Calculated properties

## AgIn3As2S2 (P-4m2)
r2SCAN meta-GGA results
ΔEf: -0.46 eV/atom

## MgSc2SiO6 (P-6m2)
SevenNet-0 (machine-learned potential) results
min. optical phonon freq. at Γ (imag. as negative): -127.5 1/cm

## Y3TiN (Pm-3m)
DFT (PBEsol) results
remark: doubtful
electronic DOS in a window of about ±0.2 eV centered on the Fermi energy: 1.257 states/eV per atom
maximum spin magnetic moment on a single atom: 1.068 Bohr magnetons

## MgCd3Se3Te (Pmm2)
DFT (PBEsol) results
volume per atom: 23.2 Å³/atom

## CdCu4O5 (I4/mmm)
MS0 results
electronic DOS in a window of about ±0.2 eV centered on the Fermi energy: 0.580 states/eV per atom

## ZnAl2SnN4 (Pm), +2% biaxial strain in the (001) plane
DFT-LDA results
volume per atom: 12.0 Å³/atom

## N2S3O (Cc)
HSEsol results
computed band gap: 3.06 eV

## HfZr2GeO8 (I4/mmm)
r2SCAN meta-GGA results
mass density: 7.425 g cm⁻³
⟨dNN⟩: 2.132 Å
unit cell dimension a: 5.008 Å
c lattice constant: 10.01 Å
average Ge-site bond length (8 nearest neighbors): 2.114 Å

## Ba2NiP2 (I4/mmm), at 3 GPa
SCAN+rVV10 results
spin polarisation of the electronic states near the Fermi level: -66.53 %
maximum spin magnetic moment on a single atom: 0.977 Bohr magnetons

## KMnVF6 (P312), -3% biaxial strain in the (0001) plane
r2SCAN meta-GGA results
volume per atom: 15.7 Å³/atom

## Ta3HgN (Cmcm)
HSE06 hybrid DFT results
computed band gap: 0.00 eV

## TlCuSe (P63/mmc)
PET-OMAD-S (machine-learned potential) results
C44: 15.13 GPa
νH: 0.352
longitudinal sound velocity vl (polycrystalline): 2.849 km/s
polycrystalline shear wave velocity: 1.361 km/s
elastic-constant Debye temperature TD: 160.7 K